DFT results

| Compound | System | Theory | Remark | avg. reaction energy, zero to current coverage [eV] |
|---|---|---|---|---|
| rearranged form of hydroxylated tetragonal SrTiO3(001), SrO-ended, with OH that bridge two Sr and lattice OH, after replacing 5.0 OH per nm² by Br | reaction OH(surface) + 1/2 Br2(g) → Br(surface) + 1/2 O2(g) + 1/2 H2(g), 1.21 nm² cell | HSE06//r2SCAN+rVV10 | not checked against measurements; a rebuilt layer, which a real surface needn't reach | 1.21 |